First-principles data

[PBE0] Ca16BiSi7O31F in Cm: enthalpy of formation = -3.09 eV atom⁻¹
[r2SCAN+U] Sr18Co12O35 in P1: enthalpy of formation = -2.28 eV atom⁻¹
[r2SCANh] ilmenite-type NiMnO3 in R-3: enthalpy of formation = -1.80 eV atom⁻¹
[r2SCAN+rVV10] LiZn2InS4 in I-4: enthalpy of formation = -1.04 eV atom⁻¹
[DFT (r2SCAN)] B2CS in I-42d: enthalpy of formation = -0.23 eV atom⁻¹
[DFT (r2SCAN)] KTaAs2 in R-3m: enthalpy of formation = -0.53 eV atom⁻¹
[HSE06+D3] Rb8PtTe3 in Pm-3m: enthalpy of formation = -0.82 eV atom⁻¹
[DFT (r2SCAN)] Dy2Au2Sn in P42/mnm: enthalpy of formation = -0.94 eV atom⁻¹
[DFT (r2SCAN)] Mo4PdAuN2 in P2/m: enthalpy of formation = -0.26 eV atom⁻¹
[r2SCANh] NaSr23MnW7N32 in Cm: enthalpy of formation = -1.02 eV atom⁻¹
[DFT (r2SCAN)] chalcopyrite BeGeAs2: enthalpy of formation = -0.24 eV atom⁻¹
[DFT (r2SCAN)] Ti10Cd2PbB16 in Immm: enthalpy of formation = -0.90 eV atom⁻¹
[OFR2] Hf9N4S8 in P-3m1: enthalpy of formation = -1.71 eV atom⁻¹
[r2SCAN+U+rVV10] copper(II) metasilicate in P2/m: enthalpy of formation = -2.13 eV atom⁻¹
[r2SCAN+rVV10] Na3Li(C2O4)2 in P-1: enthalpy of formation = -1.68 eV atom⁻¹
[r2SCANh] Cu2HgIn2S5 in Cm: enthalpy of formation = -0.59 eV atom⁻¹